NbWMo2S8 (P3m1) / PBE+D3(BJ) / a-axis length 3.186 angstrom / length of lattice vector c 24.02 angstrom
platinum(IV) selenide (C2/m, monoclinic) / PBE+D3(BJ) / a-axis length 6.532 angstrom / cell length b 3.773 angstrom / length of lattice vector c 4.816 angstrom / density ρ 9.878 g cm⁻³ / average nearest-neighbour interatomic distance 2.526 angstrom / average distance from Pt to its 6 nearest neighbors 2.526 angstrom [measured: PtSe2 (P-3m1): density = 9.53 g/cm³]
BaPbZr$_{2}$O$_{6}$ (Pmm2, orthorhombic) / DFT (PBE) / a-axis length 4.205 angstrom / cell length b 8.402 angstrom / length of lattice vector c 4.248 angstrom
TaWS4 (P-6m2), V substituting for Ta, 1 in 4 / PBE+D3(BJ) / a-axis length 3.209 angstrom / length of lattice vector c 11.99 angstrom / average distance from the impurity site to the 6 nearest atoms 2.382 angstrom / volume change per atom -1.454 %
NbMoAl$_{10}$ (P312, trigonal), indium-for-aluminum substitution (site 4 of 5), 1 out of 30 / DFT (PBE) / a-axis length 4.989 angstrom / length of lattice vector c 8.992 angstrom / average distance from the impurity site to the 12 nearest atoms 2.892 angstrom / volume change per atom 1.576 %
SnSi3 (P-4m2), Ga substituting for Sn, 1 in 8 / DFT (PBEsol) / a-axis length 4.003 angstrom / length of lattice vector c 5.727 angstrom / average distance from the impurity site to the 4 nearest atoms 2.414 angstrom / volume change per atom -1.312 %
α-beryllium sulphate / DFT (PBEsol) / a-axis length 4.529 angstrom / length of lattice vector c 6.931 angstrom [measured: a = 4.493, c = 6.894 Å (tetragonal)]
Ti$_{2}$CN (P4/mmm, tetragonal), tin-for-titanium substitution (next to 4 C and 2 N), 1 out of 16 / DFT (PBE) / a-axis length 3.054 angstrom / length of lattice vector c 4.322 angstrom / average distance from the impurity site to the 6 nearest atoms 2.214 angstrom / volume change per atom 2.232 %
tetragonal strontium dicarbide (I4/mmm, tetragonal) / r2SCAN meta-GGA / a-axis length 4.104 angstrom / length of lattice vector c 6.812 angstrom / density ρ 3.231 g cm⁻³ / average nearest-neighbour interatomic distance 1.763 angstrom / minimum distance between any two atoms 1.255 angstrom [measured: a = 4.12, c = 6.72 Å (CaC2 type), density = 3.2 g/cm³ (tetragonal)]
L12 Cu$_{3}$Pt, palladium-for-copper substitution, 1 out of 24 / DFT (PBEsol) / a-axis length 3.679 angstrom / average distance from the impurity site to the 12 nearest atoms 2.633 angstrom / volume change per atom 0.854 %
ScAl3O6 (R3), Cd substituting for Sc, 1 in 4 / r2SCAN meta-GGA / a-axis length 4.929 angstrom / length of lattice vector c 13.26 angstrom / average distance from the impurity site to the 6 nearest atoms 2.226 angstrom / volume change per atom 0.915 %
RbO$_{3}$I (R3m, rhombohedral) / r2SCAN meta-GGA / a-axis length 6.404 angstrom / length of lattice vector c 7.912 angstrom / density ρ 4.616 g cm⁻³ / average nearest-neighbour interatomic distance 2.072 angstrom / average distance from I to its 3 nearest neighbors 1.817 angstrom [measured: a = 4.52 Å (perovskite, pseudocubic one-formula cell), density = 4.56 g/cm³]